DFT results

| Compound | System | Method | Isotropic ¹⁴N hyperfine coupling a [MHz] | Axial ¹⁴N hyperfine coupling b (A∥ = a + 2b) [MHz] | Quadrupole coupling eQVzz/h of ¹⁴N [MHz] | Field-gradient asymmetry η | Net spin on the atom (in its Voronoi cell) [electrons] | Net s spin on the atom (in its PAW sphere) [electrons] |
|---|---|---|---|---|---|---|---|---|
| β-Si3N4 | Ta interstitial, charge +2, spin 3/2, about S6 symmetry, nucleus: N with 3 Si at 1.70 to 1.74 Å, 4.47 Å from the atom with the most spin, mean of 6 alike | DFT-HSE06 | 0.58 | 0.12 | -2.40 | 0.05 | 0.004 | 0.001 |